DFT results

- AlEr2Si2 (Immm, No. 71): PBEsol, quasi-harmonic to first order average linear thermal expansion coefficient from 300 to 1000 K calculated with PBEsol 11.2 ppm/°C, αL (directional mean, 300 K, PBEsol) 10.4 ppm/°C, PBEsol Grüneisen parameter γ at 300 K 1.52
- EuO5SrTi2 (P4/mmm, No. 123): PBEsol, quasi-harmonic to first order average linear thermal expansion coefficient from 300 to 1000 K calculated with PBEsol 13.1 ppm/°C, αL (directional mean, 300 K, PBEsol) 11.5 ppm/°C, PBEsol Grüneisen parameter γ at 300 K 1.75
- NiPb3Y5 (P63/mcm, No. 193): PBEsol, quasi-harmonic to first order average linear thermal expansion coefficient from 300 to 1000 K calculated with PBEsol 12.1 ppm/°C, αL (directional mean, 300 K, PBEsol) 11.9 ppm/°C, PBEsol Grüneisen parameter γ at 300 K 1.42, thermal pressure coefficient αK_T at 300 K (PBEsol) 2.24 MPa/K
- YbCuAl (P-62m): PBEsol, quasi-harmonic to first order average linear thermal expansion coefficient from 300 to 1000 K calculated with PBEsol 16.3 ppm/°C, αL (directional mean, 300 K, PBEsol) 15.4 ppm/°C, PBEsol Grüneisen parameter γ at 300 K 1.55